Q: What does r2SCAN+rVV10 give for C15H13ClN4O (P-1)?
A: The N 2p electron count per atom (filled states) is 3.4, the centre of gravity of the occupied N 2p states with respect to the top of the valence band is -5.23 eV, the Cl 3p electron count per atom (filled states) is 5.1 and the centre of gravity of the occupied Cl 3p states with respect to the top of the valence band is -3.38 eV.

Q: What does r2SCAN give for KLiZn2O3 (P42/mnm, no. 136)?
A: The unsigned quadrupole coupling constant (QCC) of Li is 0.142 MHz, the highest ν_NQR(Li) is 0.075 MHz, the main component Vzz of the EFG tensor at Zn is 4.29 ×10²¹ V/m², the η of the EFG at Zn is 0.72, the unsigned quadrupole coupling constant (QCC) of Zn is 12.7 MHz and the highest ν_NQR(Zn) is 3.51 MHz.

Task: estimate the HSE06 result for Cs2Na(CO3)2 (R-3m, no. 166).
Answer: computed spin-resolved band gap (one channel) 7.19 eV

Q: What does r2SCAN+rVV10 give for K8BaSe6 (I-42m, no. 121)?
A: The ρ × λ (worst axis) is 345 ×10⁻¹⁶ Ω m².

Q: What does r2SCAN give for BaGdAuS3 (Cmcm)?
A: The centre of gravity of the occupied Au 5d states with respect to the top of the valence band is -3.67 eV, the S 3p electron count per atom (filled states) is 4.9 and the centre of gravity of the occupied S 3p states with respect to the top of the valence band is -2.51 eV.

Task: estimate the r2SCAN result for Ca2Pt7 (R-3m, no. 166).
Answer: first-neighbor distance r(Pt–Pt) 2.66 Å and first-neighbor distance r(Ca–Pt) 3.06 Å

Task: estimate the r2SCAN result for Cu2AuSn (Ama2, no. 40).
Answer: avg. Bader charge (Cu) 0.07 e, avg. Bader charge (Au) -0.63 e and avg. Bader charge (Sn) 0.49 e

Task: estimate the r2SCAN result for PrNHCl (P63mc, no. 186).
Answer: ΔHf -1.61 eV per atom